a Cl adatom on Rh(110) was studied in RPBE (remark: the same calculation in r2SCAN+rVV10 missed its lab check on barriers), where its hopping barrier along the easiest diffusion direction equals 0.319 eV.

Within RPBE, a Ge adatom on Ir(100) (remark: the same calculation in r2SCAN+rVV10 missed its lab check on barriers) is found to have a hopping barrier along the easiest diffusion direction of 0.782 eV and an adatom–surface atom exchange barrier, E_ex of 1.340 eV.

an individual Ru adatom on Ag(111) at +3% (tensile) in-plane biaxial strain was studied in r²SCAN+rVV10 (remark: not checked against measurements), where its hopping barrier along the easiest diffusion direction equals 0.039 eV.

a F adatom on Ru(10-10) was studied in r²SCAN+rVV10 (remark: this method missed its lab check on barriers; the slab's magnetism may be an artefact), where its hopping barrier along the easiest diffusion direction equals 0.154 eV and its hopping diffusion barrier along the second easiest direction equals 0.579 eV.

Within r²SCAN+rVV10, a single Al adatom on Au(111) under 1.5% of biaxial tension (remark: not checked against measurements; the adatom is metastable, as it's lower once it enters or rearranges the surface) is found to have a hopping barrier along the easiest diffusion direction of 0.090 eV and an adatom–surface atom exchange barrier, E_ex of 0.162 eV.

one W adatom on monolayer WS2 stretched biaxially by 1.5% was studied in DFT (PBEsol) (remark: the same calculation in r2SCAN+rVV10 missed its lab check on barriers; a closer site of lower spin may have been missed; the adatom is metastable, as it's lower once it enters or rearranges the surface), where its hopping barrier along the easiest diffusion direction equals 0.627 eV.

Within DFT (PBEsol), a single Ti adatom on Cu(111) under 1.5% of biaxial compression (remark: not checked against measurements) is found to have a hopping barrier along the easiest diffusion direction of 0.010 eV.

an isolated Ag adatom on θ-TaN (0001) whose next N sites are all taken by NH was studied in r²SCAN+rVV10 (remark: this method missed its lab check on barriers; the program warned about an electronic state; the slab's magnetism may be an artefact; an idealized termination), where its hopping barrier along the easiest diffusion direction equals 0.083 eV.

a single Pd adatom on Mo(100) was studied in RPBE (remark: the same calculation in r2SCAN+rVV10 missed its lab check on barriers), where its hopping barrier along the easiest diffusion direction equals 0.579 eV.

a single Si adatom on 4H-SiC(0001), with one H on each top Si atom was studied in rev-vdW-DF2 (remark: the same calculation in r2SCAN+rVV10 missed its lab check on barriers; the adatom is metastable, as it's lower once it enters or rearranges the surface; it has partly or wholly broken a bond of the surface), where its hopping barrier along the easiest diffusion direction equals 1.198 eV.